At the level of a mean-field microkinetic model on optB88-vdW//rev-vdW-DF2 (worse than guessing on published processes), thermal atomic layer deposition of iridium on the Ir(100) surface from CpIr(η4-C4H6) followed by H₂O (doses: 10 Pa for 2 s then 100 Pa for 10 s, with 5 s purges) (remark: this model missed its lab check; the model has no sink for the precursor's carbon, so any that stays limits growth; self-limited growth) shows a net per-cycle Ir growth at 300 °C of 1.8 atoms/nm² and a net per-cycle Ir growth at 400 °C of 1.9 atoms/nm².